DFT-r2SCAN gives AlAs2Ga5Sb4 [P3m1, no. 156] (at the lattice parameters of Ga5AlP2Sb4) a min. optical phonon freq. at Γ (imag. as negative) of 32.36 cm^-1.